Q: What does rev-vdW-DF2 give for one Al atom replacing one Si atom 1.4 Å under the Si-terminated (111) face of NiSi2?
A: The Al z-coordinate relative to the top atoms of the clean slab (positive towards vacuum) is -1.45 Å, the deviation of the aluminum atom from the regular lattice position is 0.01 Å, the Al–Ni NN distance is 2.38 Å, the Al–Si NN distance is 2.65 Å, the AIM atomic charge q_Al is 1.96 e and the maximum host-atom displacement is 0.07 Å.

Q: What does rev-vdW-DF2 give for substitutional Al at the Co site 3.8 Å below the Si-terminated CoSi2(111) surface?
A: The Al z-coordinate relative to the top atoms of the clean slab (positive towards vacuum) is -3.64 Å, the deviation of the aluminum atom from the regular lattice position is 0.14 Å, the Al–Si NN distance is 2.50 Å, the AIM atomic charge q_Al is 1.61 e and the maximum host-atom displacement is 0.37 Å.

Task: estimate the rev-vdW-DF2 result for the tetragonal MoSi2(110) surface (Mo/Si-terminated) containing one Al-on-Mo point defect 0.1 Å deep.
Answer: Al z-coordinate relative to the top atoms of the clean slab (positive towards vacuum) -0.10 Å, deviation of the aluminum atom from the regular lattice position 0.00 Å, Al–Si NN distance 2.61 Å, Al–Mo NN distance 3.12 Å, AIM atomic charge q_Al 1.43 e and maximum host-atom displacement 0.10 Å

Task: estimate the rev-vdW-DF2 result for one Al atom replacing one Si atom 3.2 Å under the Si-terminated (110) face of Mo3Si.
Answer: Al z-coordinate relative to the top atoms of the clean slab (positive towards vacuum) -3.22 Å, deviation of the aluminum atom from the regular lattice position 0.01 Å, Al–Mo NN distance 2.67 Å, AIM atomic charge q_Al 1.22 e and maximum host-atom displacement 0.04 Å

Task: estimate the rev-vdW-DF2 result for Al in place of one Ni atom 5.2 Å below the ferromagnetic Ni(100) surface.
Answer: Al z-coordinate relative to the top atoms of the clean slab (positive towards vacuum) -5.18 Å, deviation of the aluminum atom from the regular lattice position 0.02 Å, Al–Ni NN distance 2.47 Å, AIM atomic charge q_Al 1.93 e, change in the slab's magnetic moment -2.4 μB and maximum host-atom displacement 0.04 Å

Task: estimate the rev-vdW-DF2 result for Si/Ti-terminated Ti5Si3(0001) with one Ti atom 0.2 Å below the surface replaced by Al.
Answer: Al z-coordinate relative to the top atoms of the clean slab (positive towards vacuum) -0.28 Å, deviation of the aluminum atom from the regular lattice position 0.22 Å, Al–Si NN distance 2.59 Å, Al–Ti NN distance 2.96 Å, AIM atomic charge q_Al 0.77 e and maximum host-atom displacement 0.14 Å

Q: What does rev-vdW-DF2 give for a substitutional aluminum impurity on a host site 4.5 Å below the stepped (211) face of rhodium?
A: The Al z-coordinate relative to the top atoms of the clean slab (positive towards vacuum) is -4.55 Å, the deviation of the aluminum atom from the regular lattice position is 0.01 Å, the Al–Rh NN distance is 2.66 Å, the AIM atomic charge q_Al is 1.95 e and the maximum host-atom displacement is 0.02 Å.

Task: estimate the rev-vdW-DF2 result for Al in place of one Si atom 5.1 Å below the Si-terminated C49-TiSi2(021) surface (axes a < c < b) (remark: the real surface would probably be partly covered by its own adatoms).
Answer: Al z-coordinate relative to the top atoms of the clean slab (positive towards vacuum) -5.09 Å, deviation of the aluminum atom from the regular lattice position 0.02 Å, Al–Si NN distance 2.54 Å, Al–Ti NN distance 2.70 Å, AIM atomic charge q_Al 1.10 e and maximum host-atom displacement 0.07 Å

Task: estimate the rev-vdW-DF2 result for one Al-for-Si substitution 4.4 Å deep in tetragonal WSi2(112) with Si termination.
Answer: Al z-coordinate relative to the top atoms of the clean slab (positive towards vacuum) -4.38 Å, deviation of the aluminum atom from the regular lattice position 0.03 Å, Al–Si NN distance 2.62 Å, Al–W NN distance 2.64 Å, AIM atomic charge q_Al 1.78 e and maximum host-atom displacement 0.26 Å

Q: What does rev-vdW-DF2 give for Al in place of one Ti atom 4.2 Å below the Al-terminated γ-TiAl(110) surface (4-atom cell indexing)?
A: The Al z-coordinate relative to the top atoms of the clean slab (positive towards vacuum) is -4.15 Å, the deviation of the aluminum atom from the regular lattice position is 0.01 Å, the Al–Ti NN distance is 2.71 Å, the r(Al–Al) to the nearest neighbouring Al atom is 2.85 Å, the AIM atomic charge q_Al is -0.28 e and the maximum host-atom displacement is 0.10 Å.

Q: What does rev-vdW-DF2 give for Ni/Si-terminated NiSi(111) with one Si atom 0.3 Å below the surface replaced by Al (indexed with b < a < c)?
A: The Al z-coordinate relative to the top atoms of the clean slab (positive towards vacuum) is -0.21 Å, the deviation of the aluminum atom from the regular lattice position is 0.17 Å, the Al–Ni NN distance is 2.39 Å, the Al–Si NN distance is 2.63 Å, the AIM atomic charge q_Al is 1.38 e and the maximum host-atom displacement is 0.14 Å.

Q: What does rev-vdW-DF2 give for aluminum replacing one host atom in the outermost plane of the niobium (110) surface?
A: The Al z-coordinate relative to the top atoms of the clean slab (positive towards vacuum) is 0.03 Å, the deviation of the aluminum atom from the regular lattice position is 0.03 Å, the Al–Nb NN distance is 2.83 Å, the AIM atomic charge q_Al is -0.16 e and the maximum host-atom displacement is 0.11 Å.

Q: What does rev-vdW-DF2 give for Al in place of one Ru atom 2.3 Å below the stepped Ru(10-15) surface?
A: The Al z-coordinate relative to the top atoms of the clean slab (positive towards vacuum) is -2.35 Å, the deviation of the aluminum atom from the regular lattice position is 0.06 Å, the Al–Ru NN distance is 2.55 Å, the AIM atomic charge q_Al is 1.94 e and the maximum host-atom displacement is 0.09 Å.

Task: estimate the rev-vdW-DF2 result for Al in place of one Nb atom 3.3 Å below the Si-terminated NbSi2(10-12) surface.
Answer: Al z-coordinate relative to the top atoms of the clean slab (positive towards vacuum) -3.34 Å, deviation of the aluminum atom from the regular lattice position 0.08 Å, Al–Si NN distance 2.58 Å, Al–Nb NN distance 3.13 Å, AIM atomic charge q_Al 1.53 e and maximum host-atom displacement 0.13 Å

Q: What does rev-vdW-DF2 give for Al-terminated NiAl(100) with one Ni atom replaced by Al at a depth of 1.4 Å?
A: The Al z-coordinate relative to the top atoms of the clean slab (positive towards vacuum) is -1.21 Å, the deviation of the aluminum atom from the regular lattice position is 0.15 Å, the Al–Ni NN distance is 2.55 Å, the r(Al–Al) to the nearest neighbouring Al atom is 2.63 Å, the AIM atomic charge q_Al is 0.61 e and the maximum host-atom displacement is 0.40 Å.

Task: estimate the rev-vdW-DF2 result for Al_Ni in the outermost plane of δ-Ni2Si(100) (Ni termination) (indexed with b < a < c).
Answer: Al z-coordinate relative to the top atoms of the clean slab (positive towards vacuum) 0.23 Å, deviation of the aluminum atom from the regular lattice position 0.26 Å, Al–Si NN distance 2.51 Å, Al–Ni NN distance 2.54 Å, AIM atomic charge q_Al 1.37 e and maximum host-atom displacement 0.30 Å